CeO<sub>5</sub>Se in C2/c / r2SCAN shifted to the HSE06 gap / refractive index at 589 nm (along b) 1.74 / refractive index at 589 nm (perpendicular to the bc plane) 1.74 / refractive index at 589 nm (along c) 2.03
C<sub>12</sub>H<sub>17</sub>Cl<sub>2</sub>N<sub>2</sub>O<sub>3</sub>Re in P1 / r2SCAN+rVV10 shifted to the HSE06 gap / refractive index at 589 nm (at 22° from c) 1.72 / refractive index at 589 nm (at 29° from a) 1.79 / refractive index at 589 nm (at 50° from b) 1.80